Computed values

Compound & Space group & Functional & Result \\
\hline
Sr5CaSb4 & C2/m & r2SCAN+rVV10 & C$_{46}$ 0.0 GPa \\
RhPt$_{3}$Ba$_{2}$O$_{12}$ & R$\bar{3}$m, no. 166 & DFT-r2SCAN & distance between the nearest rhodium and oxygen atoms 1.93 Å; distance between the nearest platinum and oxygen atoms 1.96 Å; distance between the nearest barium and oxygen atoms 2.87 Å \\
ScLiBr$_{4}$ & P2/m, no. 10 & r2SCAN+rVV10 & effective mass of holes in the b direction 0.72 m_e; hole effective mass along the c axis 1.9 m_e; effective hole mass parallel to a 8.0 m_e \\
Cu$_{2}$F$_{3}$ & Imm2, no. 44 & DFT-r2SCAN & computed insulating-spin bandgap 1.93 eV \\